4H-cadmium telluride was studied in DFT-PBEsol, where its mean electron mass equals 0.06 m_e. As measured, CdTe (F-43m) has an electron mass of 0.11 m_e (298 K).
rutile hafnium oxide was studied in PET-OMat-S (machine-learned potential) (remark: without LO-TO splitting), where its top optical phonon equals 774 cm-1. Measurements on HfO2 (monoclinic, P21/c) find a highest zone-centre phonon of 774 cm⁻¹ (highest Raman-active mode, Raman spectroscopy).
Within DFT (LDA), ordered W0.5Mo0.5 in No. 65 ((010) plane strained biaxially by +4.5%) (remark: without LO-TO splitting) is found to have a top optical phonon of 224 cm-1.
Within DFT-r2SCAN, CaF2-type cobalt disilicide (-3% equibiaxial strain in (001), other strain components zero) (remark: without LO-TO splitting) is found to have a top optical phonon of 395 cm-1.
Within PBE+D3(BJ), ordered W0.5Mo0.5SSe in No. 187 (uniaxial strain ∥ [1-100]: -0.75%) is found to have a mean transverse strain of 0.132 %.
Within r2SCAN+rVV10, PtHfSe4 in No. 12 ((100) plane strained biaxially by +2%) is found to have an energy relative to the unstrained cell of 6.986 meV/atom and a mean in-plane stress, positive in tension of 2.386 GPa.
W2VN3 in No. 155 (R32 ordering, 58% unlike pairs) was studied in DFT-r2SCAN, where its density of states within about 0.4 eV of the Fermi level equals 0.476 states/eV per atom.
Li2CrCoP2 in P-4m2 was studied in DFT-PBE, where its net moment equals 0.28 μB/atom.
CsTe2Se6 in No. 166 was studied in DFT (LDA), where its density of states within about 0.4 eV of the Fermi level equals 0.526 states/eV per atom.
Sn2Cu3Co3 in No. 25 (uniaxial strain ∥ [010]: -2.25%) was studied in MACE-MPA-0 (machine-learned potential), where its volume equals 13.4 Å³/atom.
3R-MoSSe ((0001) plane strained biaxially by -3%) was studied in GFN1-xTB (tight binding) (remark: doubtful: it relaxed to a cell whose proportions differ from the given one's by over 8%), where its lowest optical phonon at the zone centre (negative if imaginary) equals 174.6 cm⁻¹.
VNaS2 in No. 12 was studied in DFT-PBE, where its calculated band gap equals 0.00 eV.
Within DFT (LDA), In4Si3O12 in No. 220 (in the unit cell of Bi4Si3O12) is found to have a calculated band gap of 0.75 eV.
Au3RbO2 in No. 164 was studied in DFT-PBE, where its lattice constant a equals 6.147 Å, its lattice constant c equals 4.938 Å, its density equals 7.278 g/cm³ and its mean distance to the nearest neighbour equals 2.341 Å.
PtCo2Fe3 in No. 123 ((001) plane strained biaxially by -2.25%) was studied in DFT-PBEsol, where its calculated band gap equals 0.00 eV.
Cu2PI in No. 187 (external pressure of 1.5 GPa) was studied in PBE+D3(BJ), where its change in volume equals -3.330 %.
Within DFT-PBE, WCdMg2Te6 in No. 87 is found to have a calculated band gap of 0.00 eV.
Within LDA (VWN), WTa4C5 in No. 87 (uniaxial strain ∥ [001]: +4.5%) is found to have a density of states within about 0.2 eV of the Fermi level of 0.374 states/eV per atom.
Within PET-OMAD-S+D3(BJ) (machine-learned potential), In3P2Sb in No. 156 is found to have a shear modulus (Hill average) of 24.82 GPa, a Young's modulus (Hill average) of 65.39 GPa, an elastic constant C11 of 94.88 GPa, an elastic constant C12 of 43.81 GPa, an elastic constant C13 of 36.72 GPa and an elastic constant C33 of 112.2 GPa.
cobalt monosilicide (CoSi) in No. 59 was studied in MACE-MPA-0 (machine-learned potential), where its volume equals 11.1 Å³/atom.
Within DFT (LDA), Sn4Pd in No. 68 is found to have a density of states within about 0.2 eV of the Fermi level of 0.380 states/eV per atom.
ordered Ga0.5Al0.5P in No. 160 was studied in GFN1-xTB (tight binding) (remark: without LO-TO splitting), where its top optical phonon equals 396 cm-1.
Mo4SSe7 in P3m1 was studied in PBE+D3(BJ), where its energy of formation equals -0.72 eV/atom.
Within DFT-PBEsol, CeOTe in No. 216 is found to have a hole mass (harmonic mean over directions) of 1.216 m_e.
Within DFT (LDA), Ni2Y2SiTe in No. 160 is found to have a lattice constant a of 4.287 Å, a lattice constant c of 21.30 Å, a density of 6.627 g/cm³, a mean distance to the nearest neighbour of 2.563 Å, a shortest distance from Y to its first shell of neighbours of 2.454 Å and a longest distance from Y to its first shell of neighbours of 3.135 Å.
Within SevenNet-l3i5 (machine-learned potential), NiPtSi2 in No. 31 ((100) plane strained biaxially by -1.6%) is found to have an energy relative to the unstrained cell of 3.005 meV/atom and a mean in-plane stress, positive in tension of -2.162 GPa.
CsCl-type CoHf was studied in DFT-PBE (remark: doubtful), where its density of states within about 0.2 eV of the Fermi level equals 0.837 states/eV per atom and its spin polarisation near the Fermi level equals 3.25 %.
An ultrathin sheet of rhenium ditelluride (ReTe2) was studied in DFT-PBE, where its work function equals 3.86 eV.
Within GW (G0W0@PBEsol), 4H-silicon carbide in No. 186 ((0001) plane strained biaxially by +1.5%) is found to have a calculated smallest direct gap of 4.265 eV. As measured, unstrained SiC (3C, F-43m) has a smallest direct gap of 6.0 eV (298 K).
WTiN2 in No. 166 (external pressure of 1.5 GPa) was studied in DFT-PBE, where its lattice constant a equals 3.003 Å, its lattice constant c equals 15.17 Å, its density equals 10.93 g/cm³, its mean distance to the nearest neighbour equals 2.129 Å, its shortest distance from N to its first shell of neighbours equals 2.112 Å and its longest distance from N to its first shell of neighbours equals 2.180 Å.
Within PBE+D3(BJ), WTaSe2S2 in No. 156 is found to have an energy of formation of -0.85 eV/atom.
MoB2 in P63/mmc was studied in DFT-PBEsol, where its lattice constant a equals 2.904 Å, its lattice constant c equals 7.696 Å, its density equals 6.946 g/cm³, its mean distance to the nearest neighbour equals 1.943 Å, its shortest distance from Mo to its first shell of neighbours equals 2.242 Å and its longest distance from Mo to its first shell of neighbours equals 2.322 Å. In experiments on MoB2 (hexagonal, P6/mmm), the density is 7.78 g/cm³ (theoretical density).